Calculations on an O atom (neighbours Zn at 1.91 Å (which has 4 O), Zn at 1.92 Å (3 O), Zn at 1.98 Å (4 O), Zn at 2.03 Å (4 O); 2.33 Å from the defect) with the most spin in its sphere at an O vacancy holding two H (charge +1; as two H on metals; the missing O was bonded to 1 In and 3 Zn; nearest metals In at 1.9 Å, Zn at 2.1 Å, Zn at 2.2 Å, Zn at 2.4 Å and In at 3.3 Å) in amorphous InZnO_x (In/Zn = 1/3) with LAK on r2SCAN geometries (remark: a learned potential made the glass; the structure isn't a minimum in HSE06; this form is never the stable one in HSE06) yield a s-projected atomic spin population (PAW sphere) of 0.006 electrons and an α minus β p-electron population in the atom's PAW sphere of 0.222 electrons.
Calculations on the gas-phase reaction BiH2(SH) → BiH + H2S with CCSD(T)//PBE0-D3(BJ) (remark: not checked against measurements; the products need a change of spin) yield a ΔH‡ (298 K), one step of 121.2 kJ/mol.
Calculations on C (Fd-3m) (in uniaxial strain normal to (100), lateral lattice held) with HSE06 on r2SCAN geometries (remark: past the first instability in r2SCAN; on a coarse k-mesh that may miss the band edges) yield a bandgap at the r2SCAN peak stress of 0.18 eV.
Calculations on a free-standing (111) slab, 0.62 nm thick, of Cu (Fm$\bar{3}$m, cubic) (thickness: 3 atomic layers, adsorbate: F (ordered, top side only), coverage: 9 atoms/nm²) with r²SCAN yield a relaxed interlayer spacing d_1,2 (layers numbered from the top) of 2.041 Å and a relaxed interlayer spacing d_2,3 (layers numbered from the top) of 2.051 Å.
Calculations on SiCl$_3$F/NiSi(111) with mixed Ni/Si termination with optB88-vdW//rev-vdW-DF2 (remark: the same calculation in rev-vdW-DF2 missed its lab check on binding energies) yield a harmonic Gibbs free energy of adsorption at 10 Pa and 200 °C of 0.71 eV, a harmonic Gibbs free energy of adsorption at 10 Pa and 300 °C of 0.95 eV and a harmonic Gibbs free energy of adsorption at 10 Pa and 400 °C of 1.18 eV.
Calculations on the reaction Ru(tmm)(CO)3 → Ru(tmm)(CO)2* + CO* (Ru(tmm)(CO)3 = tricarbonyl(trimethylenemethane)ruthenium) at a full inhibitor layer of bis(dimethylamino)dimethylsilane (bound by SiMe2(NMe2)2 → SiC6H17N2* + ½ H2; 1.9 per nm²) on clean (0001) facet of Ru (10 Pa gas pressure, 1.57 nm² cell) with transition-state theory on rev-vdW-DF2//r2SCAN+rVV10 (remark: not checked against measurements; from a constrained structure, not a true saddle; the inhibitors move aside, over an unknown barrier; the top may be a constrained point on the way into the layer; with estimated vibrations) yield a log10 of the net rate per site in s⁻¹ at 150 °C, ignoring competing reactions of -15.6, a log10 of the net rate per site in s⁻¹ at 250 °C, ignoring competing reactions of -12.9 and a log10 of the net rate per site in s⁻¹ at 350 °C, ignoring competing reactions of -11.1.
With r2SCAN+rVV10, we obtain for phenylphosphonic acid adsorbed on bare TiN(100) (1.16 nm² cell) (remark: not checked against measurements) a molecular ΔE$_{ads}$ (negative for binding) of -2.18 eV.
With scalar-relativistic MP2, we obtain for the isolated neutral Be–C diatomic system (most stable electronic state found, E = 0 for the dissociated atoms) (remark: not checked against measurements) a pair interaction energy at an interatomic distance of 1.2 Å of 1.280 eV, a pair interaction energy at an interatomic distance of 1.3 Å of -0.567 eV and a pair interaction energy at an interatomic distance of 1.4 Å of -1.611 eV.
With GGA-PBEsol, we obtain for the (10$\bar{1}$0) 180° domain wall in wurtzite AlN ((10-10) inversion domain boundary, IDB* structure, ε$_{xx}$ = ε$_{yy}$ = +3% with z ∥ c) (remark: not checked against measurements) a DW energy of 213.8 mJ/m², a DW migration barrier (whole wall, one step) of 344.6 mJ/m² and a polarisation change across the domain wall of 237.9 μC cm⁻².
Calculations on the first TS in the aqueous-phase, H$_3$PO$_4$-promoted hydrolysis of the Si-N bond of silicon nitride modeled as the cluster Si(NHSiH$_3$)$_2$(NH$_2$)-NH$_2$ (3 further explicit waters, etchant at 1 mol/L, associative path; at this point: Si-O forms) with ωB97M-V/SMD//B3LYP-D4 yield a Wiberg bond order (WBO) of the silicon–nitrogen bond to the leaving group of 0.81, a partial charge on the central Si from IAO population analysis of 1.73 e, an IAO atomic charge on the departing N atom of -0.99 e and a Wiberg index for the partially formed Si-O bond of 0.22.
Calculations on a Si atom (in C3H9Si; bonded to 3 C, and to Si of the surface) of reacted SiMe3(NHSiMe3) (split into C3H9Si (on Si) and C3H10NSi (on Si)) on Si(100)-p(2×2) (clean, buckled dimers) (at a coverage of 0.85/nm²) with r2SCAN ΔSCF on r2SCAN+rVV10 geometries (remark: not checked against measurements; other products may be lower) yield a core-level Si 2p3/2 binding-energy shift (relative to Si bonded to N and 3 C in gaseous SiMe3(NHSiMe3)) of -1.03 eV, an initial-state part of the Si 2p3/2 shift (relative to Si bonded to N and 3 C in gaseous SiMe3(NHSiMe3)) of 0.97 eV and a final-state (screening) part of the Si 2p3/2 shift (relative to Si bonded to N and 3 C in gaseous SiMe3(NHSiMe3)) of -2.00 eV.
Calculations on an unsupported (100) nanosheet of 8 cation layers taken from the Pbcn polymorph of SnO$_2$ (isostructural with α-PbO$_2$) (indices in the a, b, c = 4.7, 5.7, 5.2 Å setting, adsorbate-free) with r2SCAN+rVV10 (remark: not checked against measurements; the k-mesh can miss a band edge) yield an E$_{vac}$ − E$_{VBM}$ averaged over both surfaces of 8.29 eV, an electron affinity averaged over both surfaces of 6.64 eV and a calculated band-gap energy (counting any surface states) of 1.65 eV.
With r2SCAN+rVV10, we obtain for the etch step (*Si)GeF3 + HF(g) → *SiH + GeF4(g) (HF breaking the last Ge-Si back bond; once the site has reacted with 2 HF) on Si0.5Ge0.5(100)-(2×1), with one H on each dimer atom (at a site where one Ge atom starts bonded to F at 1.72, F at 1.74, F at 1.74, Si at 2.39 Å, 1.22 nm² cell) (remark: one random arrangement of the alloy) a r(Ge-F) at the TS, bond formed of 1.99 Å, a r(Si-H) at the TS, bond formed of 1.75 Å, a fluorine-hydrogen distance in the transition-state geometry, for the bond that breaks of 1.34 Å, a germanium-silicon distance in the transition-state geometry, for the bond that breaks of 2.68 Å and a lower bound on the imaginary-mode wavenumber of the transition state of 1004 cm-1.
Calculations on the aqueous conversion of [In(NH3)4(H2O)2]³⁺ (octahedral, singlet) to [In(NH3)4(H2O)]³⁺ (trigonal bipyramidal, singlet) (stoichiometry completed with H₂O(l)) with LC-ωPBE-D3(BJ)/SMD//B3LYP-D4 with no outer waters (remark: not checked against measurements) yield a ΔG°(25 °C) of 17.4 kJ/mol.
With rev-vdW-DF2, we obtain for POF$_3$* decomposition into PF$_3$* and O* on iridium (111) precovered with 2.9 PF$_3$ nm⁻² (surface cell area 1.03 nm²) (remark: not checked against measurements) a reaction energy for separately adsorbed reactants and products of -0.68 eV.
With r2SCAN on HSE06 geometries, we obtain for a vacancy of As next to a vacancy of Ga in zinc-blende GaAs (F-43m) (charge -1, spin 1/2, about Cs symmetry, nucleus: As with 4 Ga at 2.45 to 2.46 Å, 6.21 Å from the atom with the most spin, mean of 2 alike) (remark: this charge is never the stable one) an arsenic-75 quadrupolar coupling constant C$_Q$ of 6.80 MHz and an integrated spin magnetization in the atom's Voronoi volume of 0.014 electrons.
With PBE0-D3(BJ)//ωB97X-D3(BJ), we obtain for the electron-induced dipolar dissociation of gaseous IrFCl$_2$ into Cl⁻ and IrFCl⁺ (remark: not checked against measurements) a thermodynamic threshold (T = 0 K) of 9.12 eV.
Calculations on the gas-phase reaction of Ir(CH$_2$CHCH$_2$)(CO)$_2$ with NH$_3$ giving the oxidative-addition product IrH(CH$_2$CHCH$_2$)(NH$_2$)(CO)$_2$ with transition-state theory with Eckart tunneling on r2SCAN-D4//ωB97X-D3(BJ) (remark: the same calculation in ωB97M-V missed its lab check on rates; may be far slower at low pressure) yield a log10(k$_∞$/cm³ molecule⁻¹ s⁻¹) at 100 °C of -30.6, a log10(k$_∞$/cm³ molecule⁻¹ s⁻¹) at 200 °C of -27.0, a log10(k$_∞$/cm³ molecule⁻¹ s⁻¹) at 300 °C of -24.6 and a log10(k$_∞$/cm³ molecule⁻¹ s⁻¹) at 400 °C of -22.9.
Calculations on P substituting for Al at the metastable form of the coincidence interface of IrAl(110) with O-terminated α-quartz SiO2(0001) (substitutional at the most loosely packed Al site, 1.27 nm² per solute, 10:6 supercell matching, rotation 0°, in-plane strain in SiO$_2$ of 1.4% and -0.6%) with r²SCAN (remark: not checked against measurements; an idealized interface, with no sites tried inside the SiO2; the partner has distorted; the clean interface may be only metastable; the host has moments that may be an artifact; the solute relaxes over 1 Å off that site) yield a solute segregation energy, referenced to a substitutional site in bulk IrAl (negative values favour segregation) of -2.43 eV.
With r2SCAN+rVV10, we obtain for the etch step (*O)Si(OH)3 + H2O(g) + H2O(g) → *OH + H2O(g) + Si(OH)4(g) (H2O breaking the last Si-O back bond, with a second H2O as the proton's relay; once the site has reacted with 1 H2O) on α-quartz SiO$_2$(0001) with a geminal silanol density of 9.7 nm⁻² (1.44 nm² surface cell) a lower bound for the imaginary wavenumber at the transition state of 528 cm-1.
With r2SCAN with HSE06 band edges, we obtain for an Al dopant on a Si site (Al$_{Si}$) in 4H-SiC (P6$_3$mc, hexagonal) (site 2b, first shell 4 × C at 1.89 Å on average, in the dopant's best-case growth limit, with Al at -0.38 eV and Si at -0.59 eV versus their elemental reference phases) (remark: not checked against measurements) a formation energy at the VBM for charge state 0 of 1.90 eV, a formation energy at the VBM for charge state -1 of 2.14 eV and a defect formation energy at mid-gap of 0.57 eV.
Calculations on gaseous RhHCl2⁺ (quartet, rearranged, cation of: dichlorohydridorhodium) with PBE0-D3(BJ)//ωB97X-D3(BJ) yield an E$_{el}$(doublet) − E$_{el}$(quartet) of 0.31 eV.
With rev-vdW-DF2//r2SCAN+rVV10, we obtain for the reaction N-H* + HfCp(NMe2)3 → N-Hf(C5H5)(NMe2)2* + HNMe2 (HfCp(NMe2)3 = (cyclopentadienyl)tris(dimethylamido)hafnium) at a full inhibitor layer of hexafluoroacetylacetone (enol) (bound by Hhfac + NH2* → C5HO2F6* + NH3; 1.7 per nm²) on a-Si$_3$N$_4$ slab terminated by NH$_2$ (4.3 nm⁻²) and NH (4.3 nm⁻²) (1.16 nm² supercell) (remark: not checked against measurements; its edge-sharing tetrahedra may be unusually reactive; one patch of a glass that a learned potential made; the separated products may be too high; the slab has a lower form) an E(separated products) − E(separated reactants) of 1.20 eV.
Calculations on the reaction Ta(N(CH3)2)2* → Ta(CH3NCH2)(N(CH3)2)* + H* on N-terminated ε-TaN(10-11) with RPBE//rev-vdW-DF2 (remark: the barrier may be too low, as DFT didn't follow the whole path) yield an activation energy from the adsorbed reactant of 0.69 eV.